Computed values

## Al<sub>7</sub>CCl<sub>12</sub> [R-3, no. 148]
PET-MAD-S 1.6 (machine-learned potential) results
lowest q = 0 optical phonon frequency ν<sub>opt</sub> (minus sign if imaginary): -466.6 cm-1

## RuCo<sub>2</sub>Ni intermetallic [P4/mmm, no. 123]
PET-OMat-S (machine-learned potential) results
remark: not the ground state
lowest q = 0 optical phonon frequency ν<sub>opt</sub> (minus sign if imaginary): 140.7 cm-1

## rock-salt LaAs, +1.5% [110] uniaxial strain
PBE+D3(BJ) results
lowest q = 0 optical phonon frequency ν<sub>opt</sub> (minus sign if imaginary): 123.5 cm-1

## Zr<sub>4</sub>SiC [Imma, no. 74]
PET-OMAD-S (machine-learned potential) results
lowest q = 0 optical phonon frequency ν<sub>opt</sub> (minus sign if imaginary): 81.56 cm-1

## lead lanthanum niobium oxide (Pb<sub>2</sub>LaNbO<sub>6</sub>) [C2/m, no. 12]
MACE-MPA-0 (machine-learned potential) results
lowest q = 0 optical phonon frequency ν<sub>opt</sub> (minus sign if imaginary): -58.32 cm-1

## C15 CaIr<sub>2</sub> [Fd-3m, no. 227]
DFT-r2SCAN results
lowest q = 0 optical phonon frequency ν<sub>opt</sub> (minus sign if imaginary): 59.77 cm-1

## Mo<sub>7</sub>Rh<sub>3</sub> intermetallic [P3m1, no. 156]
PET-OMat-S (machine-learned potential) results
lowest q = 0 optical phonon frequency ν<sub>opt</sub> (minus sign if imaginary): -68.42 cm-1

## cadmium zinc aluminum oxide (CdZnAl<sub>4</sub>O<sub>8</sub>) [F-43m, no. 216]
MACE-MPA-0 (machine-learned potential) results
lowest q = 0 optical phonon frequency ν<sub>opt</sub> (minus sign if imaginary): 152.2 cm-1

## barium strontium niobium oxide (BaSrNb<sub>2</sub>O<sub>6</sub>) [P4/mmm, no. 123]
MACE-MPA-0 (machine-learned potential) results
lowest q = 0 optical phonon frequency ν<sub>opt</sub> (minus sign if imaginary): 46.93 cm-1

## magnesium zinc oxide (MgZnO<sub>2</sub>) [P4/mmm, no. 123], -1% [100] uniaxial strain
rigid-ion Morse (force field) results
lowest q = 0 optical phonon frequency ν<sub>opt</sub> (minus sign if imaginary): 203.5 cm-1

## InGaB<sub>2</sub>N<sub>4</sub> [P-42m, no. 111]
PET-OMAD-S+D3(BJ) (machine-learned potential) results
lowest q = 0 optical phonon frequency ν<sub>opt</sub> (minus sign if imaginary): 180.5 cm-1

## hafnium tin oxide (HfSnO<sub>4</sub>) [Cmmm, no. 65], +2.4% biaxial strain in (001), no Poisson relaxation
DFT-PBEsol results
lowest q = 0 optical phonon frequency ν<sub>opt</sub> (minus sign if imaginary): 118.5 cm-1

## GeSi<sub>7</sub> [P-43m, no. 215], ε<sub>biax</sub> = -2.25% in the (001) plane
DFT-PBEsol results
lowest q = 0 optical phonon frequency ν<sub>opt</sub> (minus sign if imaginary): 98.97 cm-1

## delta-TiH<sub>2</sub> [Fm-3m, no. 225]
DFT (LDA) results
lowest q = 0 optical phonon frequency ν<sub>opt</sub> (minus sign if imaginary): 1193 cm-1

## CdHgSe2 [P3m1], +1.5% uniaxial strain along [1-100], other dimensions held
Stillinger-Weber (force field) results
lowest q = 0 optical phonon frequency ν<sub>opt</sub> (minus sign if imaginary): 58.34 cm-1

## Pb<sub>3</sub>C<sub>2</sub>Ge [P6<sub>3</sub>mc, no. 186]
PET-OMat-S (machine-learned potential) results
lowest q = 0 optical phonon frequency ν<sub>opt</sub> (minus sign if imaginary): 16.45 cm-1

## Ta2O5 [Cmmm], at 7.5 GPa
DFT-PBEsol results
lowest q = 0 optical phonon frequency ν<sub>opt</sub> (minus sign if imaginary): -50.12 cm-1
average ε<sub>∞</sub>: 5.432
measured: Ta2O5 (phase not stated) at ambient pressure: electronic permittivity = 4.84 (from refractive index squared)

## L12 Fe<sub>3</sub>Ga, -1.6% [001] uniaxial strain
DFT-PBE results
lowest q = 0 optical phonon frequency ν<sub>opt</sub> (minus sign if imaginary): 182.0 cm-1

## In3Al3N4As2 [P3m1]
MACE-MPA-0 (machine-learned potential) results
lowest q = 0 optical phonon frequency ν<sub>opt</sub> (minus sign if imaginary): 45.35 cm-1

## Ga<sub>2</sub>TeSe [P-6m2, no. 187]
PBEsol+D3 results
lowest q = 0 optical phonon frequency ν<sub>opt</sub> (minus sign if imaginary): 21.86 cm-1

## PdPt<sub>3</sub>GeSi [Pmma, no. 51]
MACE-MPA-0 (machine-learned potential) results
lowest q = 0 optical phonon frequency ν<sub>opt</sub> (minus sign if imaginary): -99.47 cm-1

## tungsten ruthenium oxide (WRuO<sub>4</sub>) [P-42<sub>1</sub>m, no. 113]
PET-OMat-S (machine-learned potential) results
lowest q = 0 optical phonon frequency ν<sub>opt</sub> (minus sign if imaginary): 162.2 cm-1

## CuPt-ordered In2PAs [R3m]
DFT-r2SCAN results
lowest q = 0 optical phonon frequency ν<sub>opt</sub> (minus sign if imaginary): 49.33 cm-1

## In3GaSe2S2 [P3m1], at 6 GPa
PET-MAD-S 1.6+D3(BJ) (machine-learned potential) results
lowest q = 0 optical phonon frequency ν<sub>opt</sub> (minus sign if imaginary): 30.96 cm-1